PBEsol+D3(BJ) run on CaH2O2 (space group P-3m1), +1.5% biaxial strain in the (0001) plane finished: mean electronic relative permittivity = 2.761, long-wavelength refractive index (mean over directions) = 1.661, birefringence (extraordinary less ordinary index) = -0.081; vs lab value: unstrained CaH2O2 (P-3m1): refractive index = 1.574 (at 589 nm); unstrained CaH2O2 (portlandite, P-3m1): size of the birefringence = 0.029 (optically negative)
GGA-PBE run on AlBNP (space group P3m1) (remark: doubtful) finished: mean electronic relative permittivity = 7.316, long-wavelength refractive index (mean over directions) = 2.705
GGA-PBE run on potassium lithium palladium bromide KLiPdBr4 (space group Pmmm) (remark: doubtful) finished: mean electronic relative permittivity = 3.397
GGA-PBE run on TiSiC2 (space group P63mc) (remark: doubtful) finished: mean electronic relative permittivity = 12.76, long-wavelength refractive index (mean over directions) = 3.572